Computed values

Formula, Case, Method, Remark, Result
adsorbed cyclo[C(CHCH2)CHCHCHCH] on Ni–Si-terminated NiSi(010) (lattice setting b < a < c), -, rev-vdW-DF2, -, shortest C–Si bond length between adsorbate and surface 1.94 Å; shortest C–Ni bond length between adsorbate and surface 2.17 Å; longest intra-adsorbate C-C bond length 1.53 Å
CH2CHCH* on Si-terminated NiSi2(111) precovered with 15.6 Si*/nm², in-plane cell area 1.15 nm², rev-vdW-DF2, the surface itself rearranges; the layer rearranges into a lower form than its reference, shortest C–Si bond length between adsorbate and surface 1.89 Å; longest carbon-hydrogen bond length in the adsorbate 1.10 Å; longest intra-adsorbate C-C bond length 1.51 Å